DFT results

When Al(C2H5)3 adsorbed on Al/Rh-terminated RhAl(110) precovered with 3.0 PF3 per nm² (1.01 nm² cell) is calculated with rev-vdW-DF2 (remark: a bond is so stretched that an adsorbate may be little more than its pieces; the layer rearranges into a higher form than its reference, and a lower one may exist; an adsorbed state may be short-lived; it may split as it lands), the q_Bader(ads) is 0.49 e, the work function change upon adsorption, ΔΦ is -0.38 eV and the harmonic ν_max of the adsorbate is 3045 cm^-1.